A neutral Br vacancy in La5Sn3Br (P63/mcm) (36-atom cell, from the pure elements) was studied in HSE06 (remark: doubtful: it includes the strain energy of another functional's geometry), where its formation energy equals 3.36 eV. Within TM, a neutral vacancy on the zirconium sublattice (V_Zr) (next to 4 Ag and 8 Zr) in HfZr4Ag (P4/mmm, No. 123) (24 atoms per supercell, pure elements as reference) (remark: doubtful: it includes the strain energy of another functional's geometry) is found to have a formation energy of 2.67 eV. Within SevenNet-0 (machine-learned potential), a neutral N vacancy (site 4 of 4) in Hf4NbCN4 (Cm) (30-atom cell, from the pure elements) is found to have a formation energy of 3.46 eV. A neutral vacancy on the aluminum sublattice (V_Al) (site 2 of 3) in Al2S3 (R-3, No. 148) (supercell size: 70 atoms, chemical potential limit: Al-rich) was studied in r2SCAN+D3(BJ)-ATM (remark: doubtful: it includes the strain energy of another functional's geometry), where its formation energy equals 6.86 eV. A neutral iodine antisite on the chlorine site (I_Cl) in ZrI2Cl (Amm2, No. 38) (32 atoms per supercell, pure elements as reference) was studied in rVV10, where its formation energy equals 0.80 eV. A neutral Al vacancy in Mo5CuAl2 (P-4m2) (32-atom cell, from the pure elements) was studied in HSE06 (remark: doubtful: it includes the strain energy of another functional's geometry), where its formation energy equals 3.69 eV. Within r2SCAN+SOC, a neutral N interstitial in Ta4Al3 (P6/mmm) (28-atom cell, Al-rich) (remark: doubtful: it includes the strain energy of another functional's geometry) is found to have a formation energy of -0.75 eV. Neutral oxygen in an interstitial position (O_i) in Ca3CuIn3Si2 (P31m, No. 157) (27 atoms per supercell, pure elements as reference) was studied in HSE06 (remark: doubtful: it includes the strain energy of another functional's geometry), where its formation energy equals -3.32 eV.